transition-state theory on optB88-vdW//r²SCAN+rVV10 (no better than guessing on published processes) run on bare Ru(0001) versus methylated amorphous SiO2 (a model of SiOCH), with 2.8 Si-CH3 and 1.4 OH per nm², initial uptake of bis(ethylcyclopentadienyl)ruthenium after the inhibitor butylphosphonic acid (100 Pa; a layer with a one-molecule gap in each cell wherever it stays, which leaves SiOCH with none), precursor at 10 Pa (remark: r2SCAN+rVV10 missed its lab check on sticking probabilities; first steps on ideal surfaces, not a film's selectivity; one patch of a glass that a learned potential made; the slab may have a lower form; this approach missed its lab check on selectivity; uptake on Ru(0001) is rough; uptake on SiOCH may be too high) finished: log10 of the relative uptake rate on Ru(0001) versus SiOCH at 250 °C = -1.0